Simulation summary

1. CuIn2GeO6 in Ibca: r2SCAN meta-GGA density 6.66 g/cm³, energy above competing phases 74 meV/atom, cohesive energy 4.52 eV/atom
2. Ir₂O₃ in P-1: r2SCAN meta-GGA density 13.02 g/cm³, energy above competing phases 112 meV/atom, cohesive energy 5.30 eV/atom, states at Fermi level 0.56 per eV per atom
3. NdMnN2 in I-42d: r2SCAN meta-GGA density 6.98 g/cm³, states at Fermi level 0.024 per eV per atom
4. TiSrBaF₆ in P2₁/m: r2SCAN+U density 4.53 g/cm³, energy above competing phases 176 meV/atom
5. paramelaconite (Cu₄O₃): r2SCAN+U density 6.02 g/cm³, energy above competing phases 4 meV/atom; vs expt.: density 6.04 g/cm³ (paramelaconite, tetragonal)
6. MnLaBaF₇ in Pna2₁: r2SCAN+U density 5.31 g/cm³, energy above competing phases 18 meV/atom
7. Be₂SiO₄ in Pnnm: r2SCAN meta-GGA density 3.58 g/cm³, energy above competing phases 159 meV/atom, cohesive energy 6.21 eV/atom; vs expt.: Be2SiO4 (R-3): density 2.99 g/cm³
8. Y₂Si in I4/mmm: r2SCAN meta-GGA density 4.16 g/cm³, energy above competing phases 221 meV/atom, cohesive energy 4.78 eV/atom, states at Fermi level 0.67 per eV per atom
9. Al₃Cu₅Ni₇Hf₅ in R3m: DFT (PBEsol) density 10.37 g/cm³, energy above competing phases 55 meV/atom, states at Fermi level 0.55 per eV per atom
10. Sc₂AuBiO₆ in C2/m: r2SCAN+rVV10 density 7.51 g/cm³, energy above competing phases 3 meV/atom, cohesive energy 5.54 eV/atom
11. CoMn₃P₃ in C2/m: r2SCAN+rVV10 density 5.78 g/cm³, energy above competing phases 93 meV/atom, cohesive energy 4.25 eV/atom, states at Fermi level 0.39 per eV per atom
12. Ru₃O₄ in Fd-3m: r2SCAN meta-GGA density 7.58 g/cm³, energy above competing phases 434 meV/atom, cohesive energy 4.91 eV/atom, states at Fermi level 0.70 per eV per atom
13. BiAsS₃ in P2₁2₁2₁: r2SCAN+rVV10 density 5.19 g/cm³, energy above competing phases 38 meV/atom, cohesive energy 3.24 eV/atom
14. Zn₂Sr₂SiN₄ in P-1: r2SCAN meta-GGA density 4.47 g/cm³, energy above competing phases 134 meV/atom, cohesive energy 4.10 eV/atom
15. SnGe2Sb in I41/a: r2SCAN+rVV10 density 5.71 g/cm³, energy above competing phases 66 meV/atom, cohesive energy 3.54 eV/atom, states at Fermi level 0.01 per eV per atom
16. NiSi₂Sb in C2/m: r2SCAN+rVV10 density 5.55 g/cm³, energy above competing phases 45 meV/atom, cohesive energy 4.56 eV/atom, states at Fermi level 0.24 per eV per atom
17. Ga₃Y₂ in Immm: r2SCAN meta-GGA density 5.95 g/cm³, energy above competing phases 105 meV/atom, cohesive energy 4.02 eV/atom, states at Fermi level 0.57 per eV per atom
18. Ca2MgS3 in P-3m1: r2SCAN meta-GGA density 2.63 g/cm³, energy above competing phases 27 meV/atom, cohesive energy 4.62 eV/atom
19. RuBaF₅ in P2₁/c: r2SCAN meta-GGA density 5.55 g/cm³, energy above competing phases 41 meV/atom, cohesive energy 4.73 eV/atom
20. LiNiOF in Pmc21: r2SCAN+U density 4.58 g/cm³, energy above competing phases 230 meV/atom
21. Zr3TaS8 in R-3m: r2SCAN+rVV10 density 4.42 g/cm³, energy above competing phases 38 meV/atom, cohesive energy 5.85 eV/atom, states at Fermi level 0.33 per eV per atom
22. Sc₂B₃N₅ in P2₁/c: r2SCAN meta-GGA density 3.26 g/cm³, energy above competing phases 72 meV/atom, cohesive energy 6.68 eV/atom
23. AlCd₂SbSe₂ in R3m: r2SCAN+rVV10 density 5.15 g/cm³, energy above competing phases 8 meV/atom, cohesive energy 3.01 eV/atom
24. ZrLa₃N₄ in P6₃/mmc: r2SCAN meta-GGA density 7.19 g/cm³, energy above competing phases 170 meV/atom, cohesive energy 6.05 eV/atom, states at Fermi level 0.23 per eV per atom
25. RuCuS₃ in R-3c: r2SCAN+rVV10 density 5.44 g/cm³, cohesive energy 4.29 eV/atom
26. Mn₅Nb₄Ge₃ in C2/m: r2SCAN meta-GGA density 8.13 g/cm³, energy above competing phases 77 meV/atom, cohesive energy 4.73 eV/atom, states at Fermi level 0.50 per eV per atom
27. Sn₂Cs₂Se₃ in P2₁3: r2SCAN meta-GGA density 4.40 g/cm³, energy above competing phases 61 meV/atom, cohesive energy 3.10 eV/atom
28. Co₄Mn₂Si in R-3m: r2SCAN meta-GGA density 7.71 g/cm³, energy above competing phases 243 meV/atom, cohesive energy 4.39 eV/atom, states at Fermi level 0.85 per eV per atom
29. Ag₃Mg₃Sc₄ in P4mm: r2SCAN meta-GGA density 4.57 g/cm³, energy above competing phases 12 meV/atom, states at Fermi level 0.66 per eV per atom
30. CaTiP2O6 in P-1: r2SCAN+U density 3.09 g/cm³, energy above competing phases 124 meV/atom
31. Ge3As2Se3 in Cm: r2SCAN+rVV10 density 4.66 g/cm³, energy above competing phases 93 meV/atom, cohesive energy 3.42 eV/atom
32. NiLa₂Ba₂As₄ in P2₁/c: r2SCAN meta-GGA density 5.65 g/cm³, energy above competing phases 59 meV/atom, cohesive energy 4.47 eV/atom, states at Fermi level 0.35 per eV per atom